DFT results

hydrolytic cleavage of the silicon–oxygen bond of the SiO2 model compound SiF3-OSiH3 facilitated by aqueous NH3, microsolvated by 3 extra waters, 1 mol/L etchant, associative route | DLPNO-CCSD(T)/CBS//B3LYP-D4 plus ωB97M-V/SMD solvation (remark: this method missed its lab check; no saddle was found, so a constrained structure stands in for it; in ωB97M-V/SMD it lies below a neighboring minimum, so is no barrier from that side) | Gibbs energy of the first transition state relative to the separated reactants (Si-O forms, 25 °C) 33.5 kJ/mol
amorphous oxide with a metal composition of In:Ga:Zn = 1:2:1, Zn atom (bonded to 4 O at 1.96 to 2.06 Å), quenched, defect-free, sample ID 2 | r2SCAN with semicore states (remark: such values missed their lab check; a learned potential made the glass) | quadrupole coupling C_Q of ⁶⁷Zn 18.1 MHz
zirconium (Zr) in P6_3/mmc, O at a vacancy trap site, equilibrated vacancies, P_H2O = P_H2 = 1 bar, provided no compound phase forms | RPBE on rescaled r2SCAN geometries (remark: not checked against measurements; a site further from the vacancy may bind it more; beyond the dilute limit, so only a formal value) | log10 of the solubility in O atoms per host atom (100 °C) 10.9 | log10 of the solubility in O atoms per host atom (400 °C) 5.5 | log10 of the solubility in O atoms per host atom (800 °C) 3.2
alpha-quartz GeO2 in P3121, interstitial Ru | DD-RSH-CAM (remark: a lower state may be missing; less sure for a partly filled d or f shell; the host's gap may be too wide; this method missed its lab check) | transition level above valence band (+3/+2) 3.47 eV | transition level below conduction band (+3/+2) 5.20 eV | transition level above valence band (+2/0) 5.84 eV | transition level below conduction band (+2/0) 2.83 eV